Computed values

With WC, we obtain for cubic BiBaK (#216) a formation energy of -0.70 eV atom⁻¹. With HSE06, we obtain for rhombohedral ZnNa$_4$P$_2$ (#166) a formation energy of -0.45 eV atom⁻¹. With mBEEF, we obtain for orthorhombic Cu$_2$AgRu (#25) a formation energy of 0.38 eV atom⁻¹. With MS1, we obtain for trigonal V$_6$CO$_2$ (#162) (remark: doubtful: it includes the strain energy of another functional's geometry) a formation energy of -1.03 eV atom⁻¹. Calculations on tetragonal MgB$_2$C$_2$ (#140) with PET-OMAD-S (machine-learned potential) yield a formation energy of -0.03 eV atom⁻¹. With PET-OMAD-S (machine-learned potential), we obtain for Y4In3GaSe2 (Pm) a formation energy of -1.02 eV atom⁻¹. With rev-vdW-DF2, we obtain for MgZnCdSeTe2 (C2) a formation energy of -0.65 eV atom⁻¹. With PET-OMat-S (machine-learned potential), we obtain for orthorhombic Zn$_2$La$_3$Si (#65) a formation energy of -0.42 eV atom⁻¹. Calculations on orthorhombic Pb$_3$CdS$_2$Se$_2$ (#25) with HSE06 yield a formation energy of -0.57 eV atom⁻¹. Calculations on orthorhombic CuNiGe (#38) with PBEsol yield a formation energy of -0.07 eV atom⁻¹. With r2SCAN, we obtain for orthorhombic GaSc$_2$N$_3$ (#71) a formation energy of -1.49 eV atom⁻¹. With BEEF-vdW, we obtain for trigonal BaZnO$_2$ (barium zincate) (#152) a formation energy of -2.13 eV atom⁻¹. Calculations on Pd2AuInSn (P3m1) with HSE06 (remark: doubtful: it includes the strain energy of another functional's geometry) yield a formation energy of -0.53 eV atom⁻¹. Calculations on Zn3GaAlSe6 (R3m) with PBEsol yield a formation energy of -0.62 eV atom⁻¹. Calculations on orthorhombic TaNb$_5$AsBi$_5$ (#44) with r2SCAN yield a formation energy of 0.16 eV atom⁻¹. Calculations on orthorhombic GaAu$_3$Ba$_2$ (#25) with MS0 yield a formation energy of -0.75 eV atom⁻¹.